Simulation summary

| compound | theory | remark | result |
|---|---|---|---|
| film of cubic GaN (110) on tetragonal Ba2PbO4 (110), lattice match 2 | r2SCAN+rVV10 | - | work of separation 1.27 J m-2; minimum interfacial distance 1.88 Å; interface dipole potential 1.60 eV |
| film of cubic NiAl (110) on rhombohedral BaTiO3 (11-20) | r2SCAN+rVV10 | this method failed a lab check: work of separation | work of separation 1.31 J m-2 |
| Fm-3m ScAs(100) on P63/mmc Ti(10-11) | r2SCAN+rVV10 | - | work of separation 2.91 J m-2; minimum interfacial distance 2.65 Å; contact potential difference Φ(ScAs) − Φ(Ti) 0.263 eV |
| film of trigonal MgCl2 (0001) on chalcopyrite AgGaTe2 (101) | r2SCAN+rVV10 | - | work of separation 0.137 J m-2; minimum interfacial distance 3.53 Å; interface dipole potential -0.0656 eV |
| Au (111) on ZnO (10−10) (wurtzite type) | r2SCAN+rVV10 | this method failed a lab check: a work of adhesion's change between two substrates | work of separation 1.24 J m-2; work of adhesion W_ad (at most 2γ_metal) 1.24 J m-2; Young–Dupré contact angle 89.3 degrees |
| film of orthorhombic KCuO2 (110) on tetragonal CuInS2 (101) | r2SCAN+rVV10 | - | work of separation 0.618 J m-2; minimum interfacial distance 2.17 Å; interface dipole potential -2.39 eV |
| Cmc21 SrBi2Ta2O9(100) on Im-3 IrP3(100) | r2SCAN+rVV10 | - | work of separation 1.50 J m-2; minimum interfacial distance 1.59 Å; interface dipole potential 0.394 eV |
| film of hexagonal Mg (0001) on rhombohedral B6As (01-12) | r2SCAN+rVV10 | this method failed a lab check: work of separation | work of separation 2.20 J m-2 |
| film of orthorhombic RuSb2 (010) on tetragonal Bi2O2Se (103), lattice match 3 | r2SCAN+rVV10 | - | work of separation 0.726 J m-2; minimum interfacial distance 1.98 Å; interface dipole potential 0.261 eV |
| film of β-Mo2N (001) on tetragonal TaMoN (001) | r2SCAN+rVV10 | - | work of separation 3.81 J m-2; minimum interfacial distance 2.13 Å; contact potential difference Φ(Mo2N) − Φ(TaMoN) 0.965 eV |
| Fm-3m Cu(100) on Cmcm NiB(010) | r2SCAN+rVV10 | - | work of separation 3.05 J m-2; minimum interfacial distance 2.15 Å; contact potential difference Φ(Cu) − Φ(NiB) -0.637 eV |
| film of fcc Cu (100) on cubic Mg3NF3 (100), lattice match 2 | r2SCAN+rVV10 | this method failed a lab check: work of separation | work of separation 1.13 J m-2 |